DFT results

We ran r2SCAN meta-GGA on Sr6Ta2O11 in P1 (remark: signs depend on the cell's orientation) and found that its SHG tensor component d22 is 0.60 pm/V, its SHG tensor component d23 is -0.54 pm/V, its SHG tensor component d12 is 0.23 pm/V, its SHG tensor component d11 is 0.20 pm/V, its SHG tensor component d16 is 0.19 pm/V and its SHG tensor component d32 is -0.13 pm/V. When BaGa₂SiS₆ in P1, no. 1 is calculated with r2SCAN meta-GGA (remark: signs depend on the cell's orientation), the SHG tensor component d11 is 11.9 pm/V, the SHG tensor component d23 is -9.33 pm/V, the SHG tensor component d33 is 7.78 pm/V, the SHG tensor component d12 is -7.17 pm/V, the SHG tensor component d16 is 7.10 pm/V and the SHG tensor component d22 is 6.56 pm/V. We ran r2SCAN meta-GGA on AgB4O6F in C2 (remark: signs depend on the cell's orientation) and found that its SHG tensor component d16 is 1.31 pm/V, its SHG tensor component d22 is -1.24 pm/V, its SHG tensor component d14 is -0.17 pm/V and its SHG tensor component d23 is -0.08 pm/V. When ordered AlSb₀.₅As₀.₅ in I4̄2d, no. 122 is calculated with r2SCAN meta-GGA (remark: signs depend on the cell's orientation), the SHG tensor component d14 is -40.1 pm/V. When Li6Si2O7 in P-421m is calculated with r2SCAN meta-GGA (remark: signs depend on the cell's orientation), the SHG tensor component d14 is -0.10 pm/V. We ran r2SCAN meta-GGA on calcium zinc oxysulfide (CaZnOS) in Cmc2₁, no. 36 (remark: signs depend on the cell's orientation) and found that its SHG tensor component d33 is 2.51 pm/V, its SHG tensor component d31 is -1.14 pm/V and its SHG tensor component d32 is -0.06 pm/V. We ran r2SCAN meta-GGA on Li₄Be₃(PO₄)₃Cl in P4̄3n, no. 218 (remark: signs depend on the cell's orientation) and found that its SHG tensor component d14 is 0.46 pm/V. We ran r2SCAN meta-GGA on Mg₂ZnWN₄ in I4̄2m, no. 121 (remark: signs depend on the cell's orientation) and found that its SHG tensor component d14 is -7.70 pm/V. When SrLa₂Se₄ in I4̄2d, no. 122 is calculated with r2SCAN meta-GGA (remark: signs depend on the cell's orientation), the SHG tensor component d14 is 7.54 pm/V. When molybdenum(IV) telluride (MoTe₂) in P6̄m2, no. 187 is calculated with r2SCAN meta-GGA (remark: signs depend on the cell's orientation), the SHG tensor component d22 is 18.5 pm/V. We ran r2SCAN meta-GGA on Zn₂GeTe₄ in I4̄2m, no. 121 (remark: signs depend on the cell's orientation) and found that its SHG tensor component d14 is -162 pm/V. When ZnGaAlTeSe3 in P1 is calculated with r2SCAN meta-GGA (remark: signs depend on the cell's orientation), the SHG tensor component d14 is 32.3 pm/V, the SHG tensor component d32 is 7.46 pm/V, the SHG tensor component d11 is 6.56 pm/V, the SHG tensor component d13 is 4.59 pm/V, the SHG tensor component d31 is -3.72 pm/V and the SHG tensor component d23 is -1.61 pm/V. When Ag₂AsOF₅ in Imm2, no. 44 is calculated with r2SCAN meta-GGA (remark: signs depend on the cell's orientation), the SHG tensor component d33 is 1.95 pm/V, the SHG tensor component d31 is 0.34 pm/V and the SHG tensor component d32 is -0.31 pm/V. When SrGeTeO₆ in P312, no. 149 is calculated with r2SCAN meta-GGA (remark: signs depend on the cell's orientation), the SHG tensor component d22 is -1.20 pm/V. When AgBiSeS in P6₃mc, no. 186 is calculated with r2SCAN meta-GGA (remark: signs depend on the cell's orientation), the SHG tensor component d31 is -94.1 pm/V and the SHG tensor component d33 is 32.2 pm/V. We ran r2SCAN meta-GGA on SrLa₃MgAlO₈ in Amm2, no. 38 (remark: signs depend on the cell's orientation) and found that its SHG tensor component d32 is -2.11 pm/V, its SHG tensor component d33 is 1.93 pm/V and its SHG tensor component d31 is -1.11 pm/V.